crystal & symmetry & system & theory & E$_{strained}$ − E$_{unstrained}$ [meV per atom] & applied uniaxial stress (σ > 0 for tension) [GPa] \\
\hline
HfO$_4$Sn & Cmmm, No. 65 & +1% uniaxial strain along [001] & PET-OMat-S (machine-learned potential) & 1.278 & 3.198 \\